Simulation summary

compound  case  functional  remark  result
clean (0001) facet of Ru  reaction RuCp2 → C10H9Ru* + H* (by C-H scission; RuCp2 = bis(cyclopentadienyl)ruthenium) at a full inhibitor layer of ethanol (bound by EtOH → C2H5O* + ½ H2; 5.7 per nm²), less one molecule per cell,, 1.57 nm² surface unit cell  r2SCAN+rVV10  the inhibitors move aside, over an unknown barrier  reacting C-H distance at the transition state 1.48 Å; reacting H-Ru distance at the transition state 1.67 Å; reacting C-Ru distance at the transition state 2.07 Å
clean (110) facet of W  reaction Hf(NEtMe)4 → C12H31HfN4* + H* (by C-H scission; Hf(NEtMe)4 = tetrakis(ethylmethylamido)hafnium) at a full inhibitor layer of bis(dimethylamino)dimethylsilane (bound by SiMe2(NMe2)2 → SiC4H12N* + C2H6N*; 1.3 per nm²), 1.48 nm² surface unit cell  r2SCAN+rVV10  an unconfirmed saddle  reacting C-H distance at the transition state 1.76 Å; reacting H-W distance at the transition state 2.10 Å; reacting C-W distance at the transition state 3.08 Å